Calculated properties

| crystal | space group | system | theory | remark | result |
|---|---|---|---|---|---|
| Sr2HfPbO6 | Fm-3m | - | SevenNet-0 (machine-learned potential) | without LO-TO splitting | highest-frequency Γ mode without LO–TO splitting 788 cm⁻¹ |
| AlGaO3 | R3c, rhombohedral | +1% (11-20) biaxial strain | MACE-MPA-0 (machine-learned potential) | - | total energy per atom referenced to zero strain 2.287 meV/atom; average in-plane stress (σ_xx + σ_yy)/2 (tensile > 0) 3.872 GPa |